Crystal	Space group	Case	Functional	Remark	E_form [eV]
VTa2NbC4	I-4m2	neutral V-on-Ta antisite (site 1 of 2), 32-atom cell, from the pure elements	HSE	doubtful: it includes the strain energy of another functional's geometry	0.59
Sc4Pt2PdAg	R-3m	neutral Sc-on-Ag antisite defect, 32 atoms per supercell, pure elements as reference	WC	doubtful: it includes the strain energy of another functional's geometry	1.20
Mo4Cr	I4/m	neutral Mo-on-Cr antisite defect, 25-atom host supercell, Mo-rich regime	PET-OMat-S (machine-learned potential)	-	0.09
La2SbSe	P4/mmm	neutral Se monovacancy, 32 atoms per supercell, pure elements as reference	GGA-PBEsol	-	4.81
Ru2Co3NiAl6	Pmmm	neutral Al vacancy (next to 6 Al, 4 Co, 2 Ni and 2 Ru), 24-atom cell, from the pure elements	HSE	doubtful: it includes the strain energy of another functional's geometry	4.31
Cd2Hg2ZnS5	Cm	neutral Cd-on-Hg antisite defect (site 1 of 2), 50 atoms per supercell, pure elements as reference	r²SCAN	-	-1.20
Mg2ZnN2	C2/m	neutral Mg-on-Zn antisite, 40-atom cell, from the pure elements	optB86b-vdW	doubtful: it includes the strain energy of another functional's geometry	-0.97
MgNiSi	P4/nmm	neutral Si-on-Mg antisite defect, 48 atoms per supercell, pure elements as reference	optB86b-vdW	doubtful: it includes the strain energy of another functional's geometry	0.94